{"compound": "Mo4RuAlN2", "space_group": "P-6m2, hexagonal", "system": "at the lattice parameters of Ti4RuAlN2", "method": "hybrid DFT (HSE06)", "average DOS within approximately ±0.2 eV of the Fermi level [states/eV per atom]": 0.724}